* a-In–Ga–Zn–O with cation ratio In:Ga:Zn = 1:2:1, In atom (neighbours O at 2.05, 2.09, 2.17, 2.17 and 2.28 Å; nearest metal In at 2.92 Å; 2.22 Å from the defect) at an O vacancy (charge +1; the missing O was bonded to 3 In; nearest metals In at 2.0 Å, In at 2.2 Å, In at 2.8 Å, Ga at 3.3 Å and Ga at 3.9 Å): HSE06 on r²SCAN geometries (remark: not checked against measurements; a learned potential made the glass; this method's Ga and In couplings were 30 to 70% too small in two measured radicals; the isotropic part lacks core polarization; this form is never the stable one in HSE06) ¹¹⁵In hyperfine tensor average (A$_{xx}$ + A$_{yy}$ + A$_{zz}$)/3 1117 MHz, weakest principal hyperfine coupling to the indium-115 nucleus 1062 MHz, ¹¹⁵In A-tensor principal value (middle by absolute value) 1065 MHz, ¹¹⁵In hyperfine coupling tensor principal component (largest in magnitude) 1222 MHz
* a-In–Ga–Zn–O with cation ratio In:Ga:Zn = 4:2:3, In atom (neighbours O at 2.04, 2.13, 2.14 and 2.15 Å; nearest metal Ga at 2.90 Å; 1.95 Å from the defect) at an O vacancy (charge +1; the missing O was bonded to 1 In, 1 Ga and 1 Zn; nearest metals Ga at 1.7 Å, In at 2.0 Å, Zn at 2.3 Å, In at 3.2 Å and Zn at 3.4 Å): LAK on r²SCAN geometries (remark: not checked against measurements; a learned potential made the glass; the isotropic part lacks core polarization; this form is never the stable one in HSE06) ¹¹⁵In hyperfine tensor average (A$_{xx}$ + A$_{yy}$ + A$_{zz}$)/3 656 MHz, weakest principal hyperfine coupling to the indium-115 nucleus 603 MHz, ¹¹⁵In A-tensor principal value (middle by absolute value) 605 MHz, ¹¹⁵In hyperfine coupling tensor principal component (largest in magnitude) 759 MHz
* amorphous InGaZnO4, In atom (neighbours O at 2.05, 2.07, 2.10, 2.28 and 2.48 Å; nearest metal Zn at 3.26 Å; 3.89 Å from the defect) at an O vacancy (charge +1; the missing O was bonded to 1 Ga and 3 Zn; nearest metals Zn at 1.8 Å, Zn at 1.9 Å, Zn at 2.6 Å, Ga at 3.0 Å and In at 3.4 Å): r2SCAN (remark: not checked against measurements; a learned potential made the glass; this method's Ga and In couplings were 30 to 70% too small in two measured radicals; the isotropic part lacks core polarization; this form is never the stable one in HSE06) ¹¹⁵In hyperfine tensor average (A$_{xx}$ + A$_{yy}$ + A$_{zz}$)/3 54.6 MHz, weakest principal hyperfine coupling to the indium-115 nucleus 53.2 MHz, ¹¹⁵In A-tensor principal value (middle by absolute value) 54.2 MHz, ¹¹⁵In hyperfine coupling tensor principal component (largest in magnitude) 56.2 MHz
* a-In-Ga-O (cation ratio In:Ga = 1:1), In atom (neighbours O at 2.07, 2.08, 2.13, 2.17 and 2.31 Å; nearest metal Ga at 3.01 Å; 2.65 Å from the defect) at interstitial H (charge 0; as a hydroxyl; nearest metals Ga at 2.4 Å, Ga at 2.6 Å, In at 2.7 Å, In at 2.8 Å and Ga at 2.8 Å): HSE06 on r²SCAN geometries (remark: not checked against measurements; a learned potential made the glass; this method's Ga and In couplings were 30 to 70% too small in two measured radicals; the isotropic part lacks core polarization; this form is never the stable one in HSE06) ¹¹⁵In hyperfine tensor average (A$_{xx}$ + A$_{yy}$ + A$_{zz}$)/3 417 MHz, weakest principal hyperfine coupling to the indium-115 nucleus 389 MHz, ¹¹⁵In A-tensor principal value (middle by absolute value) 393 MHz, ¹¹⁵In hyperfine coupling tensor principal component (largest in magnitude) 471 MHz
* a-In–Ga–Zn–O with cation ratio In:Ga:Zn = 1:4:1, In atom (neighbours O at 2.03, 2.16 and 2.25 Å; nearest metal Ga at 2.83 Å; 2.94 Å from the defect) with the most spin in its sphere at an O vacancy holding one H (charge 0; as H on metal; the missing O was bonded to 3 Ga; nearest metals Ga at 1.8 Å, Ga at 2.0 Å, Ga at 2.3 Å, In at 2.9 Å and Zn at 3.1 Å): HSE06 on r²SCAN geometries (remark: not checked against measurements; a learned potential made the glass; the structure isn't a minimum in HSE06; this method's Ga and In couplings were 30 to 70% too small in two measured radicals; the isotropic part lacks core polarization; this form is never the stable one in HSE06) ¹¹⁵In hyperfine tensor average (A$_{xx}$ + A$_{yy}$ + A$_{zz}$)/3 5268 MHz, weakest principal hyperfine coupling to the indium-115 nucleus 5181 MHz, ¹¹⁵In A-tensor principal value (middle by absolute value) 5183 MHz, ¹¹⁵In hyperfine coupling tensor principal component (largest in magnitude) 5440 MHz
* a-In–Ga–Zn–O with cation ratio In:Ga:Zn = 2:3:1, In atom (neighbours O at 2.08, 2.13, 2.14, 2.25, 2.27 and 2.33 Å; nearest metal Ga at 3.18 Å; 4.26 Å from the defect) at an O vacancy holding one H (charge 0; as H on metal; the missing O was bonded to 1 In and 2 Ga; nearest metals In at 1.8 Å, Ga at 1.9 Å, Ga at 2.4 Å, Zn at 2.8 Å and In at 3.0 Å): LAK on r²SCAN geometries (remark: not checked against measurements; a learned potential made the glass; the isotropic part lacks core polarization; this form is never the stable one in HSE06) ¹¹⁵In hyperfine tensor average (A$_{xx}$ + A$_{yy}$ + A$_{zz}$)/3 58.5 MHz, weakest principal hyperfine coupling to the indium-115 nucleus 56.2 MHz, ¹¹⁵In A-tensor principal value (middle by absolute value) 56.3 MHz, ¹¹⁵In hyperfine coupling tensor principal component (largest in magnitude) 62.9 MHz
* a-In–Ga–Zn–O with cation ratio In:Ga:Zn = 3:1:1, In atom (neighbours O at 2.04, 2.19, 2.20 and 2.26 Å; nearest metal Ga at 3.02 Å; 2.04 Å from the defect) at an O vacancy (charge +1; the missing O was bonded to 2 In and 1 Ga; nearest metals Ga at 1.8 Å, In at 2.0 Å, In at 2.9 Å, In at 3.3 Å and Zn at 3.3 Å): HSE06 on r²SCAN geometries (remark: not checked against measurements; a learned potential made the glass; this method's Ga and In couplings were 30 to 70% too small in two measured radicals; the isotropic part lacks core polarization; this form is never the stable one in HSE06) ¹¹⁵In hyperfine tensor average (A$_{xx}$ + A$_{yy}$ + A$_{zz}$)/3 2191 MHz, weakest principal hyperfine coupling to the indium-115 nucleus 2136 MHz, ¹¹⁵In A-tensor principal value (middle by absolute value) 2137 MHz, ¹¹⁵In hyperfine coupling tensor principal component (largest in magnitude) 2301 MHz
* amorphous In-Zn oxide (In:Zn = 1:2), In atom (neighbours O at 2.08, 2.12, 2.14, 2.17 and 2.18 Å; nearest metal Zn at 3.05 Å; 5.16 Å from the defect) at an O vacancy (charge +1; the missing O was bonded to 3 Zn; nearest metals Zn at 1.7 Å, Zn at 1.8 Å, Zn at 2.1 Å, Zn at 2.9 Å and Zn at 3.2 Å): r2SCAN (remark: not checked against measurements; a learned potential made the glass; it may ionize in a larger cell; this method's Ga and In couplings were 30 to 70% too small in two measured radicals; the isotropic part lacks core polarization; this form is never the stable one in HSE06) ¹¹⁵In hyperfine tensor average (A$_{xx}$ + A$_{yy}$ + A$_{zz}$)/3 99.0 MHz, weakest principal hyperfine coupling to the indium-115 nucleus 95.0 MHz, ¹¹⁵In A-tensor principal value (middle by absolute value) 96.0 MHz, ¹¹⁵In hyperfine coupling tensor principal component (largest in magnitude) 106 MHz
* a-In–Ga–Zn–O with cation ratio In:Ga:Zn = 2:1:1, In atom (neighbours O at 2.12, 2.13, 2.15, 2.16 and 2.28 Å; nearest metal In at 3.08 Å; 2.23 Å from the defect) at an O vacancy (charge +1; the missing O was bonded to 2 In and 1 Ga; nearest metals In at 1.9 Å, Ga at 2.2 Å, In at 2.2 Å, Zn at 3.8 Å and In at 3.9 Å): HSE06 on r²SCAN geometries (remark: not checked against measurements; a learned potential made the glass; this method's Ga and In couplings were 30 to 70% too small in two measured radicals; the isotropic part lacks core polarization; this form is never the stable one in HSE06) ¹¹⁵In hyperfine tensor average (A$_{xx}$ + A$_{yy}$ + A$_{zz}$)/3 112 MHz, weakest principal hyperfine coupling to the indium-115 nucleus 94.0 MHz, ¹¹⁵In A-tensor principal value (middle by absolute value) 95.0 MHz, ¹¹⁵In hyperfine coupling tensor principal component (largest in magnitude) 146 MHz
* a-In–Ga–Zn–O with cation ratio In:Ga:Zn = 2:1:2, In atom (neighbours O at 2.08, 2.09, 2.10 and 2.10 Å; nearest metal Zn at 3.19 Å; 4.7 Å from the defect) at an O vacancy (charge +1; the missing O was bonded to 1 In, 1 Ga and 1 Zn; nearest metals Ga at 1.7 Å, Zn at 2.0 Å, In at 2.1 Å, In at 3.3 Å and Zn at 3.4 Å): LAK on r²SCAN geometries (remark: not checked against measurements; a learned potential made the glass; the structure isn't a minimum in HSE06; the isotropic part lacks core polarization; this form is never the stable one in HSE06) ¹¹⁵In hyperfine tensor average (A$_{xx}$ + A$_{yy}$ + A$_{zz}$)/3 42.9 MHz, weakest principal hyperfine coupling to the indium-115 nucleus 40.7 MHz, ¹¹⁵In A-tensor principal value (middle by absolute value) 40.9 MHz, ¹¹⁵In hyperfine coupling tensor principal component (largest in magnitude) 47.1 MHz
* a-In-Zn-O (cation ratio In:Zn = 2:1), In atom (neighbours O at 2.12, 2.14, 2.15 and 2.23 Å; nearest metal Zn at 3.12 Å; 2.04 Å from the defect) with the most spin in its sphere at an O vacancy (charge +1; the missing O was bonded to 2 In and 1 Zn; nearest metals Zn at 2.0 Å, In at 2.0 Å, In at 2.0 Å, In at 3.6 Å and Zn at 3.6 Å): LAK on r²SCAN geometries (remark: not checked against measurements; a learned potential made the glass; the structure isn't a minimum in HSE06; it may ionize in a larger cell; the isotropic part lacks core polarization; this form is never the stable one in HSE06) ¹¹⁵In hyperfine tensor average (A$_{xx}$ + A$_{yy}$ + A$_{zz}$)/3 4241 MHz, weakest principal hyperfine coupling to the indium-115 nucleus 4143 MHz, ¹¹⁵In A-tensor principal value (middle by absolute value) 4149 MHz, ¹¹⁵In hyperfine coupling tensor principal component (largest in magnitude) 4429 MHz
* a-In–Ga–Zn–O with cation ratio In:Ga:Zn = 3:2:1, In atom (neighbours O at 2.08, 2.13, 2.21, 2.21 and 2.27 Å; nearest metal Zn at 3.30 Å; 5.21 Å from the defect) at an O vacancy holding two H (charge +1; as H2; the missing O was bonded to 2 In, 1 Ga and 1 Zn; nearest metals Ga at 2.0 Å, Zn at 2.6 Å, In at 2.8 Å, In at 3.1 Å and In at 3.6 Å): LAK on r²SCAN geometries (remark: not checked against measurements; a learned potential made the glass; it may ionize in a larger cell; the isotropic part lacks core polarization; this form is never the stable one in HSE06) ¹¹⁵In hyperfine tensor average (A$_{xx}$ + A$_{yy}$ + A$_{zz}$)/3 383 MHz, weakest principal hyperfine coupling to the indium-115 nucleus 376 MHz, ¹¹⁵In A-tensor principal value (middle by absolute value) 377 MHz, ¹¹⁵In hyperfine coupling tensor principal component (largest in magnitude) 396 MHz